r2SCAN predicts that anti-NiAs-type NbN (remark: without LO-TO splitting) has a highest zone-center phonon of 664 cm-1.